Simulation summary

According to r²SCAN, Sc2RuGa2 [C2/m] has an electrons per atom (filled shells, Sc 3d) of 1.8, a band centre from the Fermi level (filled shells, Sc 3d) of -1.80 eV, an electrons per atom (filled shells, Ru 4d) of 7.5, a band centre from the Fermi level (filled shells, Ru 4d) of -2.20 eV, an electrons per atom (filled shells, Ga 4s) of 1.2 and a band centre from the Fermi level (filled shells, Ga 4s) of -6.60 eV.
At the r²SCAN level, orthorhombic CsO₆PoSb [Imma] shows an electrons per atom (filled shells, Po 6p) of 1.3, a band centre from the valence band top (filled shells, Po 6p) of -4.91 eV, an electrons per atom (filled shells, O 2p) of 5.0 and a band centre from the valence band top (filled shells, O 2p) of -2.05 eV.
At the r²SCAN level, tetragonal Rh-Zn-Sn compound Rh₂ZnSn₂ [P4/mbm] shows an electrons per atom (filled shells, Rh 4d) of 8.6, a band centre from the Fermi level (filled shells, Rh 4d) of -2.83 eV, an electrons per atom (filled shells, Zn 3d) of 10, a band centre from the Fermi level (filled shells, Zn 3d) of -7.61 eV, an electrons per atom (filled shells, Sn 5s) of 1.4 and a band centre from the Fermi level (filled shells, Sn 5s) of -8.44 eV.
At the r²SCAN+rVV10 level, orthorhombic Se₂TeZr₂ [Immm] shows an electrons per atom (filled shells, Se 4p) of 4.5 and a band centre from the Fermi level (filled shells, Se 4p) of -4.39 eV.
At the r²SCAN level, orthorhombic Gd-Ru-Cu compound GdRuCu [Imma] shows an electrons per atom (filled shells, Cu 3d) of 9.7 and a band centre from the Fermi level (filled shells, Cu 3d) of -3.30 eV.
According to r²SCAN, monoclinic Mg-Pt-Sn compound Mg₃PtSn [C2/m] has an electrons per atom (filled shells, Pt 5d) of 9.4, a band centre from the Fermi level (filled shells, Pt 5d) of -3.46 eV, an electrons per atom (filled shells, Sn 5s) of 1.7, a band centre from the Fermi level (filled shells, Sn 5s) of -7.35 eV, an electrons per atom (filled shells, Sn 5p) of 3.7 and a band centre from the Fermi level (filled shells, Sn 5p) of -2.67 eV.
At the r²SCAN level, orthorhombic iridium gallium boride IrGaB [Cmcm] shows an electrons per atom (filled shells, Ir 5d) of 7.8, a band centre from the Fermi level (filled shells, Ir 5d) of -4.23 eV, an electrons per atom (filled shells, Ga 4s) of 1.1, a band centre from the Fermi level (filled shells, Ga 4s) of -6.80 eV, an electrons per atom (filled shells, Ga 4p) of 2.1 and a band centre from the Fermi level (filled shells, Ga 4p) of -4.25 eV.
According to r²SCAN, monoclinic gold indium sulfide AuInS₂ [P2/c] has an electrons per atom (filled shells, Au 5d) of 9.6, a band centre from the valence band top (filled shells, Au 5d) of -2.87 eV, an electrons per atom (filled shells, In 5s) of 0.9, a band centre from the valence band top (filled shells, In 5s) of -6.22 eV, an electrons per atom (filled shells, In 5p) of 1.5 and an electrons per atom (filled shells, S 3p) of 4.7.
According to r²SCAN, rhombohedral Pd-Pt-Ag compound PdPt₂Ag [R-3m] has an electrons per atom (filled shells, Pd 4d) of 9.2, a band centre from the Fermi level (filled shells, Pd 4d) of -2.53 eV, an electrons per atom (filled shells, Pt 5d) of 9.0, a band centre from the Fermi level (filled shells, Pt 5d) of -2.97 eV, an electrons per atom (filled shells, Ag 4d) of 9.8 and a band centre from the Fermi level (filled shells, Ag 4d) of -4.44 eV.
According to r²SCAN, hexagonal zirconium nickel antimonide Zr₆NiSb₂ [P-62m] has an electrons per atom (filled shells, Zr 4d) of 3.1, a band centre from the Fermi level (filled shells, Zr 4d) of -1.66 eV, an electrons per atom (filled shells, Ni 3d) of 8.7, a band centre from the Fermi level (filled shells, Ni 3d) of -2.55 eV, an electrons per atom (filled shells, Sb 5s) of 1.5 and a band centre from the Fermi level (filled shells, Sb 5s) of -10.21 eV.
At the r²SCAN+rVV10 level, Sc4Te5Se [C2/m] shows an electrons per atom (filled shells, Se 4p) of 4.8 and a band centre from the Fermi level (filled shells, Se 4p) of -4.23 eV.
At the r²SCAN level, orthorhombic scandium hafnium nitride ScHf₃N [Pmn2₁] shows an electrons per atom (filled shells, Sc 3d) of 1.7, a band centre from the Fermi level (filled shells, Sc 3d) of -1.14 eV, an electrons per atom (filled shells, Hf 5d) of 2.9, a band centre from the Fermi level (filled shells, Hf 5d) of -1.58 eV, an electrons per atom (filled shells, N 2p) of 4.1 and a band centre from the Fermi level (filled shells, N 2p) of -4.86 eV.